Task: estimate the DFT-PBEsol result for Mg2NiS4 (space group No. 74).
Answer: volume 18.5 Å³/atom

Task: estimate the LDA+U result for Rb2OsF2Br4 (space group No. 12).
Answer: largest spin moment on one atom 1.404 μB

Q: What does DFT-PBEsol give for the point defect Ge_Al in Ag2AlTeSe4 (space group No. 1) (1 in 4)?
A: The substitution energy is 1.02 eV.

Q: What does hybrid DFT (HSE06) give for the neutral point defect Zn_Te (site 2 of 4) in HgZn5Te6 (space group No. 146) (24-atom cell)?
A: The calculated widest gap near the Fermi level is 0.439 eV and the calculated gap between filled and empty levels is 0.000 eV.

Q: What does DFT (r2SCAN) give for the point defect Na_Ge in A15 Nb3Ge (1 in 8)?
A: The substitution energy is 4.63 eV.

Task: estimate the DFT-PBEsol result for the (11-20) surface of La2IrAg (space group R-3m) (8.4 Å film).
Answer: work function 3.33 eV

Task: estimate the TASK result for Zn2MgCdS3Se (space group Pm) (remark: doubtful).
Answer: hole mass (harmonic mean over directions) 0.662 m_e

Task: estimate the r2SCAN+SOC result for the (1 1 0) surface plane of PtGaAl4 (space group No. 141) (6.3 Å film).
Answer: calculated band gap 0.00 eV

Q: What does r2SCAN+D3(BJ) give for the point defect H_O in hexagonal HgO (16.7% H)?
A: The calculated widest gap near the Fermi level is 0.242 eV and the calculated gap between filled and empty levels is 0.000 eV.
Experiment gives undoped HgO (montroydite, Pnma) a band gap of 1.9 eV.

Task: estimate the hybrid DFT (HSE06) result for the (1 1 0) surface plane of TiNb2Cu (space group No. 99) (6.9 Å film) (remark: doubtful: it includes the strain energy of another functional's geometry).
Answer: surface energy 2.13 J/m2

Task: estimate the DFT (r2SCAN) result for the (0 0 1) surface plane of FeB-type ZrGe (5.4 Å film).
Answer: mean distance to the nearest neighbour 2.712 Å, distance between the film's outermost nuclei 3.847 Å and shortest distance between two atoms 2.694 Å

Q: What does DFT (r2SCAN) give for Ti2CoNi2Si4 (space group P3m1)?
A: The formation energy is -0.61 eV/atom.

Task: estimate the r2SCAN-L result for KAgCO3 (space group No. 54) (remark: doubtful: it includes the strain energy of another functional's geometry).
Answer: formation energy -1.39 eV/atom

Task: estimate the hybrid DFT (HSE06) result for the (010) surface of Hf2TaNbO8 (space group Cmm2) (10.2 Å film) (remark: doubtful: a label or description may not fit the structure that was computed).
Answer: work function 3.36 eV

Task: estimate the MS-B86bl result for Lu substituting for Ti (site 2 of 2) in D024 TiPt3 (space group P63/mmc) (1 in 8) (remark: doubtful: it includes the strain energy of another functional's geometry).
Answer: substitution energy -0.38 eV

Q: What does HISS give for YTlSSe (space group No. 186)?
A: The calculated band gap is 2.07 eV.

Task: estimate the SG4 result for CaMg2Y3 (space group P4/mmm).
Answer: density of states within about 0.4 eV of the Fermi level 1.162 states/eV per atom

Task: estimate the DFT-PBEsol result for ε-FeSi-type NiSi.
Answer: density of states within about 0.4 eV of the Fermi level 0.358 states/eV per atom

Q: What does mBEEF give for the point defect Sn_Sb (site 3 of 3) in Ga2AlAsSb2 (space group No. 3) (1 in 8) (remark: doubtful: it includes the strain energy of another functional's geometry)?
A: The substitution energy is 0.93 eV.

Task: estimate the MACE-MPA-0 (machine-learned potential) result for NaMg2AlSe4 (space group No. 121).
Answer: formation energy -1.14 eV/atom

Task: estimate the HSE12s+SOC result for the (11-20) surface plane of TaNbC2 (space group No. 160) (7.7 Å film).
Answer: calculated band gap 0.00 eV

Q: What does DFT-PBEsol give for InCr4CoSe8 (space group No. 119)?
A: The density of states within about 0.4 eV of the Fermi level is 0.432 states/eV per atom, the spin polarisation near the Fermi level is 75.14 % and the largest spin moment on one atom is 2.870 μB.

Task: estimate the DFT-PBEsol result for Ca3InN3 (space group No. 63) (remark: without LO-TO splitting).
Answer: highest zone-center phonon 580 cm-1

Task: estimate the DFT-PBEsol result for the point defect Sc_Zr in L21 Zr2TiAl (1 in 16).
Answer: density of states within about 0.4 eV of the Fermi level 1.240 states/eV per atom, spin polarisation near the Fermi level 6.25 %, net spin moment of the cell 11.98 μB and largest spin moment on one atom 1.140 μB